## CaBe2Ge2-type GdIr$_2$Si$_2$
r²SCAN results
net magnetic moment μ: 0.0 Bohr magnetons per atom